Calculated properties

N on O's site near the interface of amorphous HfO2 on amorphous InGaZn4O7, 6.7 Å into the amorphous InGaZn4O7 from interface 1; HSE06 hybrid DFT (remark: one site in one model; the glass itself may hold the carrier; includes a wider rearrangement of the stack; this method missed its lab check); transition level above valence band of amorphous InGaZn4O7 (+2/+1) 1.60 eV; transition level above valence band of amorphous InGaZn4O7 (+2/0) 1.72 eV; transition level above valence band of amorphous InGaZn4O7 (+1/-1) 1.70 eV
interstitial O atom in the vicinity of the a-Al2O3/a-InGaZn4O7 interface, on the a-Al2O3 side, 5.4 Å from interface 2, bonds: 1 O at charge +2, 4 Al at charge -2; TASK (remark: one site in one model; the glass itself may hold the carrier; the defect moves or rebonds away from this site; not converged with the cell's size; its depth differs with its charge; the same calculation in HSE06 missed its lab check); transition level above valence band of amorphous InGaZn4O7 (0/-2) 0.74 eV